{"formula": "rhombohedral Br12 La7 P1", "sg": "R-3", "xc": "r²SCAN+rVV10", "C11 [GPa]": 37.3, "C12 [GPa]": 11.8, "C13 [GPa]": 15.6, "C33 [GPa]": 26.7, "C44 [GPa]": 16.9, "C14 [GPa]": 8.3}
{"formula": "WC-type TaAs", "xc": "r²SCAN", "per-atom electron population of the occupied Ta(5d) states": 4.1, "occupied Ta 5d band center relative to the Fermi level [eV]": -2.82, "per-atom electron population of the occupied As(4s) states": 1.5, "occupied As 4s band center relative to the Fermi level [eV]": -11.99, "per-atom electron population of the occupied As(4p) states": 3.6, "occupied As 4p band center relative to the Fermi level [eV]": -4.12}
{"formula": "BaMg2ZnGa", "sg": "I4mm", "xc": "r²SCAN", "average QTAIM charge of Ba [e]": 1.17, "average QTAIM charge of Mg [e]": 1.25, "average QTAIM charge of Zn [e]": -1.56, "average QTAIM charge of Ga [e]": -2.10}
{"formula": "orthorhombic Ag1 Ga2 La1", "sg": "Cmcm", "xc": "r²SCAN", "absorptive part ε2 of the interband dielectric function averaged from 800 to 2500 nm": 36}